crystal, symmetry, case, theory, remark, result, experiment
Ba3SrC8, C2, -, r²SCAN, -, "ε∞ (isotropic average) 3.385; n_avg (long-wavelength limit, mean over directions) 1.840", -
monoclinic Ca7MgSeSTe6, Pm, -, GGA-PBEsol, -, "ε∞ (isotropic average) 4.999; n_avg (long-wavelength limit, mean over directions) 2.236", -
monoclinic ordered SrBr1.75Cl0.25, Pm, -, GGA-PBEsol, -, "ε∞ (isotropic average) 3.202; n_avg (long-wavelength limit, mean over directions) 1.789", -
monoclinic ordered Ca2Al1.5Ga0.5O5, C2/m, -, GGA-PBEsol, -, "ε∞ (isotropic average) 3.547; n_avg (long-wavelength limit, mean over directions) 1.883", -
CaMg2S3, Immm, -, GGA-PBEsol, -, "ε∞ (isotropic average) 5.499; n_avg (long-wavelength limit, mean over directions) 2.345", -
orthorhombic ordered In0.2Al0.8Sb0.2As0.8, Imm2, biaxially strained by +0.5% in the (001) plane, GGA-PBEsol, doubtful, "ε∞ (isotropic average) 11.05; n_avg (long-wavelength limit, mean over directions) 3.325", -
TiSiC2, Cm, -, GGA-PBEsol, doubtful, "ε∞ (isotropic average) 12.99; n_avg (long-wavelength limit, mean over directions) 3.604", -
monoclinic ordered Ba0.5Ca0.5Mg2SbBi, Cm, -, r²SCAN, -, "ε∞ (isotropic average) 9.742; n_avg (long-wavelength limit, mean over directions) 3.121", -
monoclinic AgHfNbO5, C2/c, -, GGA-PBEsol, -, "ε∞ (isotropic average) 4.406; n_avg (long-wavelength limit, mean over directions) 2.099", -
rhombohedral ordered Mg0.4Cd0.6S, R3m, -, r2SCAN+D4, -, "ε∞ (isotropic average) 4.707; n_avg (long-wavelength limit, mean over directions) 2.170; birefringence (ne − no) -0.013", -
Ca2LaTaO6, P21/c, -, r2SCAN+D3(BJ)-ATM, -, "ε∞ (isotropic average) 4.150; n_avg (long-wavelength limit, mean over directions) 2.037", -
trigonal SrCa2As2, P-3m1, biaxially strained by -1.2% in the (0001) plane, PBEsol+D3(BJ), -, "ε∞ (isotropic average) 7.391; n_avg (long-wavelength limit, mean over directions) 2.719; birefringence (ne − no) 0.093", -
monoclinic BaSr3AsSbBr2, Pm, -, GGA-PBEsol, doubtful, "ε∞ (isotropic average) 6.527; n_avg (long-wavelength limit, mean over directions) 2.555", -
orthorhombic RhAsTe, Pca21, -, GGA-PBEsol, doubtful, "ε∞ (isotropic average) 24.84; lattice thermal conductivity (κxx + κyy + κzz)/3 at 300 K 18.46 W/(m·K); orientation-averaged phonon thermal conductivity at 300 K for isotopically pure material 19.18 W/(m·K); n_avg (long-wavelength limit, mean over directions) 4.984", -
Al3GaP4, Amm2, -, r²SCAN, -, "ε∞ (isotropic average) 7.556; n_avg (long-wavelength limit, mean over directions) 2.749", -
orthorhombic ordered Sr0.25Ca0.75S, Cmmm, -, GGA-PBEsol, -, "ε∞ (isotropic average) 5.125; n_avg (long-wavelength limit, mean over directions) 2.264", -
tetragonal KRbRuO2Cl4, I-4m2, -, r²SCAN, -, "ε∞ (isotropic average) 2.946; n_avg (long-wavelength limit, mean over directions) 1.716", -
cubic Mg2AlTaO6, Fm-3m, -, LDA, -, "ε∞ (isotropic average) 4.466; n_avg (long-wavelength limit, mean over directions) 2.113; birefringence (ne − no) 0.000", -
chalcopyrite silver aluminum selenide, I-42d, "ε = +2% along [100], all other strain components zero", GGA-PBEsol, doubtful, "ε∞ (isotropic average) 7.396; n_avg (long-wavelength limit, mean over directions) 2.720", "unstrained AgAlSe2 (chalcopyrite, I-42d): refractive index = 2.47"
CaIn2TiO6, R3, at 9 GPa, r2SCAN+D3(BJ), -, "ε∞ (isotropic average) 4.498; n_avg (long-wavelength limit, mean over directions) 2.121; birefringence (ne − no) -0.087", -
monoclinic ordered Sn0.5SiGe1.5N4, Pm, -, GGA-PBEsol, -, "ε∞ (isotropic average) 5.084; n_avg (long-wavelength limit, mean over directions) 2.255", -
orthorhombic BaCdPt2O6, Amm2, -, GGA-PBEsol, doubtful, "ε∞ (isotropic average) 9.344; n_avg (long-wavelength limit, mean over directions) 3.057", -
monoclinic RbTlTeSe4, Cm, -, GGA-PBEsol, doubtful, "ε∞ (isotropic average) 13.63; n_avg (long-wavelength limit, mean over directions) 3.692", -
tetragonal ordered AgBr0.2I0.8, I4/mmm, biaxially strained by +2% in the (110) plane, r²SCAN, -, "ε∞ (isotropic average) 6.088; n_avg (long-wavelength limit, mean over directions) 2.467", -
orthorhombic dipotassium ditelluride, Pbam, fixed RbTe cell, SG4, doubtful, "ε∞ (isotropic average) 6.954; n_avg (long-wavelength limit, mean over directions) 2.637", -
Mg3Zn4O7, R3m, "+3% biaxial strain in the (0001) plane, other dimensions held", r2SCAN+D3(BJ)-ATM, -, "ε∞ (isotropic average) 3.698; n_avg (long-wavelength limit, mean over directions) 1.923", -
La2Se2Po, C2/m, -, GGA-PBEsol, -, "ε∞ (isotropic average) 8.998; n_avg (long-wavelength limit, mean over directions) 3.000", -
tetragonal CuSc3As2Te2, P-4m2, -, GGA-PBEsol, doubtful, "ε∞ (isotropic average) 10.13; n_avg (long-wavelength limit, mean over directions) 3.183", -
rhombohedral MgCdZnTeO6, R3, -, EV93, -, "ε∞ (isotropic average) 3.862; n_avg (long-wavelength limit, mean over directions) 1.965; birefringence (ne − no) -0.059", -
cubic ordered MgTe0.25Se0.75, Pm-3m, -, r²SCAN, -, "ε∞ (isotropic average) 6.188; n_avg (long-wavelength limit, mean over directions) 2.488; birefringence (ne − no) 0.000", -
rhombohedral Pb4CdSTe4, R3m, -, GGA-PBEsol, doubtful, "ε∞ (isotropic average) 25.91; lattice thermal conductivity (κxx + κyy + κzz)/3 at 300 K 0.891 W/(m·K); basal-plane (⊥ c) lattice thermal conductivity at T = 300 K 0.884 W/(m·K); c-axis component of the lattice thermal conductivity tensor at 300 K 0.906 W/(m·K); orientation-averaged phonon thermal conductivity at 300 K for isotopically pure material 0.892 W/(m·K); n_avg (long-wavelength limit, mean over directions) 5.090", -
PtBr2ClI, C2/m, -, r2SCAN+D3(BJ), doubtful, "ε∞ (isotropic average) 9.807; n_avg (long-wavelength limit, mean over directions) 3.132", -